Computed values

gaseous LaCl3(PMe3), name: trichloro(trimethylphosphine)lanthanum
functional: ωB97M-V//ωB97X-D3(BJ)
RMS radius of the orbital vacated by vertical ionization: 2.1 Å